Calculated properties

TlCeFeS3 (Cmcm) was studied in r2SCAN+rVV10, where its closest Fe–S contact distance equals 2.31 Å, its closest Ce–S contact distance equals 2.80 Å and its closest Tl–S contact distance equals 3.26 Å.

Within r2SCAN meta-GGA, AuPdSrAs2 (P4/nmm) is found to have a closest Pd–As contact distance of 2.48 Å, a closest Au–As contact distance of 2.70 Å and a closest Sr–As contact distance of 3.37 Å.

Sn2AlSr (P21/m) was studied in r2SCAN meta-GGA, where its closest Al–Sn contact distance equals 2.71 Å and its closest Sr–Sn contact distance equals 3.33 Å.

Within r2SCAN meta-GGA, Sn2Pd9Ti (P4/mmm) is found to have a closest Pd–Pd contact distance of 2.73 Å, a closest Ti–Pd contact distance of 2.73 Å and a closest Pd–Sn contact distance of 2.81 Å.